DFT results

Formula  Space group  System  Theory  D(E) averaged from about 0.4 eV below to about 0.4 eV above E$_{F}$ [states/eV per atom]
pentamolybdenum trisilicide (Mo$_{5}$Si$_{3}$)  C2/c  $\mathrm{Ga_{Si}}$ defect (next to 8 Mo and 2 Si), substitution level 1/12  HSE06  0.453